Calculated properties

Compound  Space group  System  lab value  Theory  Remark  Result
cesium-I  -  -  Poisson's ratio 0.3 (bcc)  LDA  -  Poisson's ratio (Voigt–Reuss–Hill average) 0.339
(0 0 1)-oriented SnGeO4 surface  #14  4.9 Å thin film  -  RPBE  doubtful: it includes the strain energy of another functional's geometry  surface energy σ 0.95 J m⁻²
(1 1 0)-oriented rutile-type silica surface  -  6.0 Å thin film  SiO2 (amorphous): mean surface energy 0.27 J/m² (surface enthalpy)  PBE+D3  doubtful: it includes the strain energy of another functional's geometry  surface energy σ 1.35 J m⁻²
(1 1 1)-oriented cubic barium fluoride surface  -  3.6 Å thin film  -  HSE06  -  ionization energy 8.58 eV
(10-10)-oriented Ga3ScAl2N6 surface  #157  4.9 Å thin film  -  PET-OMat-S (machine-learned potential)  -  surface energy σ 1.94 J m⁻²
RuNiGeSi  #4  -  -  PBEsol  -  lattice parameter a 4.638 Å; b lattice parameter 4.641 Å; lattice constant c 4.691 Å; theoretical density 8.566 g/cm3; average nearest-neighbour interatomic distance 2.401 Å; interaxial angle β in the conventional cell 90.40 deg
(1 1 0)-oriented CoNiSi2 surface  #25  4.3 Å thin film  -  SevenNet-0 (machine-learned potential)  -  surface energy σ 1.12 J m⁻²
MnS (manganese sulfide)  #166  Sb at the S position, on 1 of 14 sublattice sites  -  PBEsol  -  lattice parameter a 3.557 Å; lattice constant c 8.720 Å; average nearest-neighbor distance at the 6-coordinate dopant site 2.721 Å
In3GaN4  Pm-3m  -  -  LDA  doubtful: it includes the strain energy of another functional's geometry  enthalpy of mixing ΔH_mix from the Fm-3m end members GaN and InN 81.32 meV/atom
OsO2 (osmium dioxide)  #136  -  formation enthalpy -70.4 kcal/mol (298 K)  MACE-MPA-0 (machine-learned potential)  -  formation energy -1.06 eV/atom
Bi2SbSe3  #164  Pb at the Sb position, on 1 of 4 sublattice sites  -  r2SCAN  -  energy of substitution -1.12 eV
HfZrCN  R3m  -  -  PBE  -  formation energy -1.38 eV/atom
MgZnCl4  #12  -  -  PBE+D3(BJ)  -  G_H 12.03 GPa; Young's modulus (Voigt–Reuss–Hill average) 30.64 GPa
NbO (niobium monoxide)  #221  (1 1 0) surface plane, 6.9 Å thin film  -  r2SCAN  -  density of states N(E) averaged over approximately E_F ± 0.2 eV 0.651 states/eV per atom
(0 1 0)-oriented HfSnO4 surface  #11  3.5 Å thin film  -  PBE0@PBE  -  calculated E_g (direct) 5.259 eV
(1 1 0)-oriented CoMn surface  #221  4.0 Å thin film  -  PBE  -  net magnetization 1.87 μB per atom